Simulation summary

Within r2SCAN+rVV10, ScBa3As3 (P2_1/c) is found to have an average Bader charge of Ba of 1.32 e, an average Bader charge of Sc of 1.58 e and an average Bader charge of As of -1.85 e.